Crystal; Space group; Case; Functional; Remark; Initial-state S 2p binding-energy shift from the perfect crystal (mean over 4 atoms 2.5 Å from the defect's centre) [eV]; Initial-state Zn 2p binding-energy shift from the perfect crystal (mean over 12 atoms 3.8 Å from the defect's centre) [eV]
zincblende SZn; No. 216; silver replacing zinc, defect charge of -1; DFT (r2SCAN); such values missed their lab check, which had only other elements; -0.83; -0.46